| Crystal | Space group | Method | Result | lab value |
|---|---|---|---|---|
| Ru2Si | C2/m | r2SCAN | modulus of rigidity 147 GPa; Young modulus 376 GPa; Poisson ratio (ν) 0.28; crystal density 9.85 g cm⁻³; bulk modulus (K) 283 GPa; A^U 0.10 | Ru2Si (Pnma): density 9.749 g/cm³ (X-ray) |
| Ca3Mg7Pt4 | C2/m | r2SCAN | elastic tensor component C11 93.5 GPa; elastic tensor component C12 54.6 GPa; elastic tensor component C13 40.0 GPa; elastic tensor component C22 93.3 GPa; elastic tensor component C23 52.1 GPa; elastic tensor component C33 93.9 GPa | - |